Si, defect pair of a S substitutional and F at an interstitial site, charge 0, spin 1/2, about Cs symmetry, nucleus: Si with 4 Si at 2.36 to 2.37 Å, 5.88 Å from the atom with the most spin, mean of 2 alike
functional: r2SCAN on HSE06 geometries
remark: probably depends on the cell's size; sensitive to the k-mesh; the isotropic part lacks core polarization
isotropic ²⁹Si hyperfine parameter A_iso: -20.8 MHz
silicon-29 dipolar hyperfine coupling constant (A∥ − A_iso)/2: -0.36 MHz

4H-SiC (P63mc), C on Si's site next to S on C's site, 4H polytype, charge +1, spin 1/2, on the hexagonal site of C and the quasi-cubic site of Si, about Cs symmetry, nucleus: Si with 4 C at 1.87 to 1.95 Å, 3.06 Å from the atom with the most spin, mean of 2 alike
functional: PBEsol on HSE06 geometries
remark: the isotropic part lacks core polarization
isotropic ²⁹Si hyperfine parameter A_iso: -21.3 MHz
silicon-29 dipolar hyperfine coupling constant (A∥ − A_iso)/2: -1.70 MHz

zinc-blende SiGe (F-43m), interstitial Co, an ordered alloy, charge 0, spin 3/2, about Td symmetry, nucleus: Si with 4 Ge at 2.40 Å, 9.9 Å from the atom with the most spin, mean of 12 alike
functional: PBEsol on HSE06 geometries
remark: not a gapped ground state in this method; the isotropic part lacks core polarization
isotropic ²⁹Si hyperfine parameter A_iso: -0.82 MHz
silicon-29 dipolar hyperfine coupling constant (A∥ − A_iso)/2: -0.07 MHz

alpha-quartz SiO2 (P3221), defect pair of Si-site Mg and Si-site Sn, charge -1, spin 1/2, about C1 symmetry, nucleus: Si with 4 O at 1.61 to 1.62 Å, 5.42 Å from the atom with the most spin
functional: PBEsol on HSE06 geometries
remark: HSE06, which gave the structure, may spread the hole too far; the isotropic part lacks core polarization
isotropic ²⁹Si hyperfine parameter A_iso: 1.09 MHz
silicon-29 dipolar hyperfine coupling constant (A∥ − A_iso)/2: -0.25 MHz

beta-Si3N4 (P63/m), defect pair of Si-site Al and a Si antisite on the N site, charge +1, spin 1/2, on the N site with 3 Si at a mean 1.73 Å, about C1 symmetry, nucleus: Si with 4 N at 1.71 to 1.76 Å, 4.13 Å from the atom with the most spin
functional: HSE06
remark: this charge is never the stable one; the isotropic part lacks core polarization
isotropic ²⁹Si hyperfine parameter A_iso: -14.0 MHz
silicon-29 dipolar hyperfine coupling constant (A∥ − A_iso)/2: -1.66 MHz